Simulation summary

r2SCAN+rVV10 predicts that ZrNi2B2 (space group I4/mmm) has an energy of formation of -0.68 eV/atom.
rVV10 gives AgYAl4 (space group Immm) (remark: doubtful: it includes the strain energy of another functional's geometry) an energy of formation of -0.19 eV/atom.
PET-OMAD-S+D3(BJ) (machine-learned potential) gives TiSi4C5 (space group I-4) an energy of formation of -0.17 eV/atom.
HSE06 gives Na6H4IBr (space group C2/m) an energy of formation of -0.59 eV/atom.
SOGGA gives InB4N3P2 (space group Cm) an energy of formation of -0.41 eV/atom.
BEEF-vdW predicts that TaV3Pt4Al4 (space group P-43m) has an energy of formation of -0.48 eV/atom.
PBEsol predicts that ZrTiFeAl3 (space group R3m) has an energy of formation of -0.41 eV/atom.
optB86b-vdW predicts that InGaNSb (space group P21/m) (remark: doubtful: it includes the strain energy of another functional's geometry) has an energy of formation of 0.05 eV/atom.
optB88-vdW predicts that Ca6S5 (space group C2/m) (remark: doubtful: it includes the strain energy of another functional's geometry) has an energy of formation of -2.20 eV/atom.
r2SCAN+SOC gives Sr2SnS4 (space group Ama2) an energy of formation of -1.65 eV/atom.
WC gives In2GaAl3Sb6 (space group P31m) (remark: doubtful: it includes the strain energy of another functional's geometry) an energy of formation of -0.10 eV/atom.
r2SCAN+SOC gives WMoN (space group C2/m) an energy of formation of -0.21 eV/atom.